Crystal & System & Theory & Average dynamical charge of Ce, Born (transverse) [e] & Average dynamical charge of Hf, Born (transverse) [e] & Average dynamical charge of Zr, Born (transverse) [e] & Average dynamical charge of O, Born (transverse) [e] \\
\hline
polar orthorhombic (Pca21) Hf0.5Zr0.5O2 with Ce on 6.25% of the cation sites & film orientation (001), +1% biaxial strain, Hf15Zr15Ce2O64 simulation cell, one quasi-random structure & r2SCAN+rVV10 & 5.49 & 5.28 & 5.36 & -2.66 \\